## NiRhAs in P4/nmm
DFT (r2SCAN) results
bulk modulus: 208 GPa

## KNbOI4 in C2, monoclinic
a calculation of effective masses (r²SCAN on HSE06's structure, without spin-orbit coupling) results
holes' distance to the next band at their edge: 0.34 eV

## Ti2TaMo2 in R-3m, rhombohedral
DFT (r2SCAN) results
energy of formation: -0.14 eV/atom

## Fe5Co in Cmmm, orthorhombic, (131) surface
DFT (r2SCAN) results
work function: 4.93 eV